Computed values

B2GP-PLYP-D3(BJ)//ωB97X-D3(BJ) run on OH⁻ formation from ReO3(OH) by gas-phase DEA with loss of neutral ReO3 (remark: not checked against measurements) finished: Eth (thermochemical, 0 K) = 2.97 eV
PBE0-D3(BJ)//ωB97X-D3(BJ) run on OH⁻ formation from gaseous Ca(OH)2 by electron-induced ion-pair dissociation, leaving Ca(OH)⁺ (remark: not checked against measurements) finished: Eth (thermochemical, 0 K) = 8.33 eV
B2GP-PLYP-D3(BJ)//ωB97X-D3(BJ) run on the gas-phase dissociative electron attachment e⁻ + NiI(NH2) → NiI + NH2⁻ (remark: not checked against measurements) finished: Eth (thermochemical, 0 K) = 1.68 eV
PBE0-D3(BJ)//ωB97X-D3(BJ) run on gas-phase electron-impact dissociative ionization MoBr(CO) + e⁻ → CO⁺ + MoBr + 2e⁻ (remark: not checked against measurements) finished: Eth (thermochemical, 0 K) = 15.52 eV
r2SCAN-D4//ωB97X-D3(BJ) run on gas-phase dissociative electron attachment e⁻ + Nb(O)Me2 → NbMe2⁻ + O (remark: not checked against measurements; a ground state's spin is unsure) finished: Eth (thermochemical, 0 K) = 7.14 eV
CCSD(T)//ωB97X-D3(BJ) run on gas-phase dissociative electron attachment e⁻ + MoO(OMe) → MoO + OCH3⁻ (remark: not checked against measurements; some of this molecule's thresholds have a large triples correction) finished: Eth (thermochemical, 0 K) = 3.08 eV
B2GP-PLYP-D3(BJ)//ωB97X-D3(BJ) run on gas-phase ion-pair formation e⁻ + AlMe3(OH2) → AlMe3⁻ + H2O⁺ + e⁻ (remark: not checked against measurements) finished: Eth (thermochemical, 0 K) = 13.23 eV
B2GP-PLYP-D3(BJ)//ωB97X-D3(BJ) run on gas-phase dissociative electron attachment e⁻ + SnHEt3 → SnEt3 + H⁻ (remark: not checked against measurements) finished: Eth (thermochemical, 0 K) = 2.62 eV
CCSD(T)//ωB97X-D3(BJ) run on the gas-phase dissociative electron attachment e⁻ + BiCl → Bi + Cl⁻ (remark: not checked against measurements) finished: Eth (thermochemical, 0 K) = -0.59 eV
r2SCAN-D4//ωB97X-D3(BJ) run on the gas-phase ion-pair formation e⁻ + RhFCl → RhCl⁺ + F⁻ + e⁻ (remark: not checked against measurements) finished: Eth (thermochemical, 0 K) = 9.71 eV
r2SCAN-D4//ωB97X-D3(BJ) run on gas-phase dissociative electron attachment e⁻ + (CH2SiCl2)2 → C2H4Cl3Si2⁻ (SMILES Cl[Si]1C[Si](Cl)(Cl)C1) + Cl, parent molecule: 1,1,3,3-tetrachloro-1,3-disilacyclobutane (remark: not checked against measurements) finished: Eth (thermochemical, 0 K) = 2.43 eV
ωB97M-V//ωB97X-D3(BJ) run on dissociative electron ionisation of an isolated CFClBr molecule into CFCl⁺, atomic bromine and 2 outgoing electrons (remark: not checked against measurements) finished: Eth (thermochemical, 0 K) = 11.86 eV
B2GP-PLYP-D3(BJ)//ωB97X-D3(BJ) run on gas-phase dissociative electron attachment e⁻ + Nb(NtBu)Br → Nb(NtBu) + Br⁻ (remark: not checked against measurements) finished: Eth (thermochemical, 0 K) = 1.00 eV
CCSD(T)//ωB97X-D3(BJ) run on gas-phase dissociative ionization e⁻ + GeEtCl → GeEt⁺ + Cl + 2 e⁻ (remark: not checked against measurements) finished: Eth (thermochemical, 0 K) = 11.01 eV
PBE0-D3(BJ)//ωB97X-D3(BJ) run on gas-phase ion-pair formation e⁻ + Nb(OMe)3 → Nb(OMe)2⁺ + OCH3⁻ + e⁻ (remark: not checked against measurements) finished: Eth (thermochemical, 0 K) = 9.14 eV
B2GP-PLYP-D3(BJ)//ωB97X-D3(BJ) run on gas-phase dissociative ionization e⁻ + HfCl2(OtBu) → HfCl2⁺ + OtBu + 2 e⁻ (remark: not checked against measurements) finished: Eth (thermochemical, 0 K) = 13.02 eV